* TiNi₃Al₄(100) (space group I4/mmm), 3.9 Å slab: HSEsol (remark: doubtful: it includes the strain energy of another functional's geometry) surface energy γ 1.9 J/m^2
* Sc₉Bi₃C₂N (space group P3̄m1): PBEsol compression modulus 103 GPa
* La2Rh4NiAs3 (space group C222), Pb substituting for As (4-fold site), 1 in 9: PBEsol+DMFT maximum long-time d-shell magnetic moment in the paramagnetic phase 0.344 μB, maximum short-time (τ = 0) d-shell moment 1.218 μB
* NiRe₂O₈ (space group P3̄m1), two-dimensional crystal, 2L: r2SCAN+rVV10 conduction band minimum below the vacuum level 5.2 eV
* Sr₂Pd₄Sn₃As (space group P4̄m2), Ni_Pd (site 3 of 3), 1 out of 16: r2SCAN+rVV10 N(E) within ~0.4 eV of E_F 0.461 states/eV per atom
* YZrP₂ (space group R3̄m): PBEsol Θ_D (elastic) 464.4 K
* La₄Ag₃Cu(110) (space group P4/mmm), 10.5 Å slab: PBEsol work function Φ 2.8 eV
* L21 NbRu₂Al, Ga_Ru, 1 out of 16: r2SCAN ΔE_sub 2.2 eV
* Fr₃As(0001) (space group P6₃/mmc), 22.7 Å slab: r2SCAN average nearest-neighbor distance 3.797 Å, geometric slab thickness excluding atomic radii 21.39 Å, shortest nearest-neighbor distance 3.748 Å
* Sc₄GeTe₄(110) (space group C2/m), 11.3 Å slab: PBEsol surface energy γ 1.1 J/m^2
* Y₅Rh₂Pt (space group Fmmm), neutral Y_Rh, 32-atom supercell, referenced to the pure elements: HSE06 (remark: doubtful: it includes the strain energy of another functional's geometry) E_form 4.8 eV
* Hf₂ZrO (space group Pnna): MS1 (remark: doubtful: it includes the strain energy of another functional's geometry) ΔE_f -1.4 eV per atom